DFT results

| Crystal | Space group | System | Method | Remark | Result |
|---|---|---|---|---|---|
| Ti2N2O | I4/mmm | - | GGA-PBEsol | doubtful | mean electronic relative permittivity 9.716; long-wavelength refractive index (mean over directions) 3.117 |
| Ba3Ti2SnO9 | P4/mmm | +0.8% biaxial strain in the (100) plane | GGA-PBE | doubtful | hole mass (harmonic mean over directions) 1.396 m_e |
| SrAlSn | P-6m2 | using the SrAlGe cell parameters | r²SCAN | - | density of states within about 0.2 eV of the Fermi level 0.361 states/eV per atom; mean Fermi velocity 6.438 10⁵ m/s |
| ZrTiO4 | C2/m | -0.5% biaxial strain in the (001) plane | GGA-PBE | - | longest distance from Ti to its first shell of neighbours 2.005 Å; strain normal to the (001) plane 0.501 % |
| cadmium metaphosphate (CdP2O6) | C2/c | - | GGA-PBE | - | mean distance from the Cd site to its 4 nearest neighbours 2.252 Å |
| TaNbN2 | C2/m | -1.5% biaxial strain in the (001) plane | GGA-PBEsol | - | density of states within about 0.2 eV of the Fermi level 0.183 states/eV per atom; energy relative to the unstrained cell 11.35 meV/atom; mean in-plane stress, positive in tension -11.44 GPa |
| VAlO3 | R32 | +0.5% biaxial strain in the (0001) plane | AM05 | - | net moment 0.40 μB per atom |
| ordered InAs0.5Sb0.5 | P3m1 | - | GGA-PBEsol | - | shear modulus (Hill average) 21.97 GPa; Young's modulus (Hill average) 57.18 GPa; elastic constant C11 80.71 GPa; elastic constant C12 33.98 GPa; elastic constant C13 28.24 GPa; elastic constant C33 89.02 GPa |